DFT results

DFT (r2SCAN) run on amorphous HfO2 initially with 6.7 OH per nm², after 5.0 per nm² of the OH were replaced with F, recoil ejection of HfF from the surface, kick along the outward normal to the group HfF as a whole, which has 3 Hf-O and 2 Hf-F bonds to the surface and whose Hf lies 1.91 Å below the highest atom, 1.19 nm² cell at 0 K (remark: a learned potential made the glass) finished: mean hafnium-oxygen bond length to the surface before the kick = 2.06 Å, mean hafnium-fluorine bond length to the surface before the kick = 2.14 Å, Hf-F bond length within the group before the kick = 1.92 Å, summed Bader atomic charges of the moiety before the momentum kick = 1.99 e, net Bader charge of the kicked hafnium atom prior to recoil = 2.69 e, mean Bader charge on the bonded F neighbors before the kick = -0.76 e